First-principles data

- Ca2 Co1 H5 (I4mm, tetragonal): r2SCAN average Bader volume of Ca 13.5 Å³, average Bader volume of Co 16.7 Å³, average Bader volume of H 8.4 Å³
- O6 Sr3 Ti2 (Immm, orthorhombic): r2SCAN+U Sr 4d projected DOS at the Fermi level (states/eV per Sr atom) 0.027, Ti 3d projected DOS at the Fermi level (states/eV per Ti atom) 0.48, O 2p projected DOS at the Fermi level (states/eV per O atom) 0.031
- Ba2 Ir3 O12 Sb1 (C2, monoclinic): r2SCAN shifted to the HSE06 gap 589 nm index of refraction with vibration direction nearly normal to (001) 2.47, refractive index along the b axis at 589 nm 4.07, principal refractive index at 589 nm (4° from a) 3.60
- Ga1 Pd14 Sc1 (P4/mmm, tetragonal): r2SCAN 3d-projected electron count per Sc site in the occupied bands 1.6, scandium 3d band centre (filled states only, Fermi level at zero) -2.84 eV, 4d-projected electron count per Pd site in the occupied bands 9.3, palladium 4d band centre (filled states only, Fermi level at zero) -2.59 eV, 4s-projected electron count per Ga site in the occupied bands 1.2, gallium 4s band centre (filled states only, Fermi level at zero) -7.00 eV
- Al1 Cu5 Pd6 (Cmmm, orthorhombic): r2SCAN average Bader volume of Pd 16.5 Å³, average Bader volume of Cu 11.0 Å³, average Bader volume of Al 5.8 Å³
- Ag1 Au1 Cu1 Mg1 (F-43m, cubic): r2SCAN 3d-projected electron count per Cu site in the occupied bands 9.8, copper 3d band centre (filled states only, Fermi level at zero) -2.53 eV, 4d-projected electron count per Ag site in the occupied bands 9.9, silver 4d band centre (filled states only, Fermi level at zero) -5.29 eV, 5d-projected electron count per Au site in the occupied bands 9.8, gold 5d band centre (filled states only, Fermi level at zero) -5.03 eV
- Y2Sc2C3 (C2/m): r2SCAN Y 4d projected DOS at the Fermi level (states/eV per Y atom) 0.081, Sc 3d projected DOS at the Fermi level (states/eV per Sc atom) 0.069, C 2p projected DOS at the Fermi level (states/eV per C atom) 0.13
- ordered Cs0.5K0.5Cl (R-3m, rhombohedral): r2SCAN+rVV10 electron band mass 0.44 mₑ
- Pt3 Ti5 (P-4m2, tetragonal): r2SCAN DOS(EF) (with SOC) 0.69 per eV per atom, cohesive energy with SOC 5.70 eV atom⁻¹
- Rb2PbCl4F2 (C2/m): r2SCAN+rVV10 shifted to the HSE06 gap photon energy at which the direct absorption coefficient reaches 1 μm⁻¹ 3.51 eV, computed E_onset − Eg 0.43 eV, photon energy at which the direct absorption coefficient reaches 10 μm⁻¹ 3.69 eV, optical absorption coefficient for vertical transitions at a wavelength of 589 nm 0.00 per μm, ideal solar cell efficiency η (thickness L = 0.5 μm, direct absorption) 1.2 %
- Cu1 Ti4 Zn5 (P4/mmm, tetragonal): r2SCAN first-neighbor distance r(Cu–Zn) 2.54 Å, first-neighbor distance r(Ti–Zn) 2.78 Å
- K2LiRh3F12 (R-3m): r2SCAN E_hull 46 meV per atom, cohesive energy 3.92 eV atom⁻¹, ρ 3.88 g/cm³